Calculated properties

## Co₃K₆Cl₁₄ in P1, no. 1
r2SCAN+U+rVV10 shifted to the HSE06 gap results
refractive index at 589 nm (at 43° from c): 1.89
refractive index at 589 nm (nearly perpendicular to the ac plane): 2.02
refractive index at 589 nm (at 43° from a): 2.03

## ZnSr₂Ba in P4mm, no. 99
r2SCAN results
states at the Fermi level: 0.70 per eV per atom

## Al₅Mn₂Nb in I4/mmm, no. 139
r2SCAN with spin–orbit coupling results
magnetic anisotropy constant: 0.41 MJ/m³
magnetic anisotropy energy: 0.15 meV per magnetic atom
magnetic anisotropy field: 2.2 T
magnetic hardness parameter: 1.49
bound on the energy product: 46 kJ/m³

## AlSe in P6₃/mmc, no. 194, hole-type charge carriers
HSE06 with spin–orbit coupling results
highest power factor over relaxation time (600 K): 21 ×10¹⁰ W/(m K² s)
highest power factor over relaxation time (900 K): 33 ×10¹⁰ W/(m K² s)

## BaAg2MnS4 in I222
r2SCAN results
rms displacement at 298 K (Ag, a): 0.135 Å
rms displacement at 298 K (Ag, b): 0.137 Å
rms displacement at 298 K (Ag, c): 0.202 Å
rms displacement at 298 K (Ba, a): 0.132 Å
rms displacement at 298 K (Ba, b): 0.117 Å
rms displacement at 298 K (Ba, c): 0.113 Å

## ordered Hf₀.₅Zr₀.₅O₂ in Cmmm, no. 65, carbon atom occupying a zirconium lattice site (C_Zr), in the growth environment that most promotes this defect
r2SCAN with HSE06 band edges results
formation energy with Fermi level at valence band top (charge +4): -0.93 eV
formation energy with Fermi level at valence band top (charge +3): 0.15 eV
formation energy with Fermi level at valence band top (charge +1): 1.57 eV
formation energy with Fermi level at valence band top (charge 0): 2.51 eV
formation energy with Fermi level at valence band top (charge -1): 7.78 eV
formation energy with Fermi level at valence band top (charge -2): 11.28 eV

## Hf3Co8Zn in R3m
r2SCAN with spin–orbit coupling results
magnetic anisotropy constant: 0.87 MJ/m³
magnetic anisotropy energy: 0.11 meV per magnetic atom
magnetic anisotropy field: 3.2 T
magnetic hardness parameter: 1.52
bound on the energy product: 94 kJ/m³

## Sr₄PSe₂ in Cmcm, no. 63
r2SCAN+rVV10 results
energy of formation: -1.7 eV per atom

## Ir₆HfSc₅ in Immm, no. 71
r2SCAN results
field gradient Vzz (Hf): 2.26 ×10²¹ V/m²
field gradient's asymmetry (Hf): 0.69
quadrupole coupling size (Hf): 185 MHz
highest NQR line (Hf): 37.5 MHz

## vertical PtSTe/PbI₂ heterostructure of monolayers
r2SCAN+rVV10 with HSE06 band edges results
electron barrier from the lower sheet into the upper: 0.591 eV

## orthorhombic ScLaO₃, hole-type charge carriers
r2SCAN with spin–orbit coupling results
highest power factor over relaxation time (600 K): 28 ×10¹⁰ W/(m K² s)

## Zr₂HfCa₃N₆ in C2/m, no. 12, niobium atom occupying a hafnium lattice site (Nb_Hf)
r2SCAN with HSE06 band edges results
remark: further charges may be stable
transition level above valence band (+1/0): 1.41 eV
transition level below conduction band (+1/0): 0.00 eV

## AlInZnO₄ in Cmcm, no. 63, silicon atom occupying an aluminum lattice site (Si_Al), in the growth environment that most promotes this defect
r2SCAN with HSE06 band edges results
formation energy with Fermi level at valence band top (charge 0): 0.31 eV

## NaTeF₆ in P312, no. 149
r2SCAN results
energy of formation: -2.3 eV per atom

## I-42d CuAlS2(101) on I-42d ZnGeP2(101), fit 2
r2SCAN+rVV10 with HSE06 band edges results
remark: this method missed its lab check
conduction offset (film less substrate): 0.43 eV

## Zr(C₂O₄)(OH)₂ in C2/c, no. 15, absolute temperature 300 K
r2SCAN results
lattice thermal conductivity: 6.1 W/(m K)
isotopically pure lattice thermal conductivity: 6.1 W/(m K)
lattice thermal conductivity in 100 nm grains: 4.5 W/(m K)
lattice thermal diffusivity: 2.7 mm²/s
heat capacity weighted anharmonic linewidth percent of frequency: 1.8

## a-Se₅₃S₃₅Ga₁₂
r2SCAN results
static dielectric constant: 8.067

## HgLi₂NaF₈ in P2/m, no. 10
r2SCAN results
energy above hull: 63 meV/atom
cohesive energy: 2.93 eV/atom
density: 4.33 g/cm³
formation energy with spin-orbit coupling: -1.965 eV/atom

## RbCeCr2O8 in C2/m
HSE06 results
theoretical least direct gap: 1.80 eV

## FeNi3 in P4/mmm
r2SCAN with spin–orbit coupling results
orbital moments (spins along c, Fe): 0.053 μB
orbital moments (spins along a, Fe): 0.049 μB

## Ga₂Ca₂Se₂S₃ in P3̄m1, no. 164
r2SCAN+rVV10 and r2SCAN results
hole polaron mass: 2.3 m_e

## Ga₂PtRhTi₂ in P6̄m2, no. 187
r2SCAN results
field gradient Vzz (Pt): 26.4 ×10²¹ V/m²
field gradient's asymmetry (Pt): 0.01

## β-GaN, gallium antisite on the nitrogen site (Ga_N)
HSE06 results
remark: further charges may be stable
transition level above valence band (+4/+2): 1.10 eV
transition level below conduction band (+4/+2): 1.91 eV

## PdNiFe in I4mm, no. 107
r2SCAN with spin–orbit coupling results
orbital moments (spins along c, Fe): 0.056 μB
orbital moments (spins along c, Pd): 0.027 μB
orbital moments (spins along a, Fe): 0.053 μB
orbital moments (spins along a, Pd): 0.027 μB

## AuCuNa₄As₂ in C2/m, no. 12
r2SCAN shifted to the HSE06 gap results
direct absorption at 589 nm: 22 per μm

## ZnZr₃Hf₂ in P4/mmm, no. 123
r2SCAN results
electrons outside the atoms per formula unit: 0.23

## V₄Yb₃GdO₁₆ in C222, no. 21
r2SCAN results
energy above hull: 2 meV/atom

## Ir₄CoV₄ in I4/mmm, no. 139
r2SCAN results
field gradient Vzz (Ir): 4.10 ×10²¹ V/m²
field gradient's asymmetry (Ir): 0.24
quadrupole coupling size (Ir): 80.8 MHz
highest NQR line (Ir): 40.8 MHz

## IrNi₄Ti₅ in P4/mmm, no. 123
r2SCAN results
field gradient Vzz (Ir): -6.28 ×10²¹ V/m²
field gradient's asymmetry (Ir): 0.00
quadrupole coupling size (Ir): 124 MHz
highest NQR line (Ir): 62.0 MHz

## PtCu5Au2 in I4/mmm
r2SCAN results
field gradient Vzz (Pt): 1.51 ×10²¹ V/m²
field gradient's asymmetry (Pt): 0.00
field gradient Vzz (Au): 9.85 ×10²¹ V/m²
field gradient's asymmetry (Au): 0.00
quadrupole coupling size (Au): 130 MHz
highest NQR line (Au): 65.1 MHz

## Cr₂C₃N₆ in R3̄c, no. 167, absolute temperature 600 K
r2SCAN results
lattice thermal conductivity: 12 W/(m K)
isotopically pure lattice thermal conductivity: 12 W/(m K)
lattice thermal conductivity in 100 nm grains: 8.2 W/(m K)
lattice thermal diffusivity: 3.9 mm²/s
heat capacity weighted anharmonic linewidth percent of frequency: 3.2

## PtPbKBr₆ in P1, no. 1
r2SCAN+rVV10 shifted to the HSE06 gap results
onset of direct absorption at 10 per μm: 2.89 eV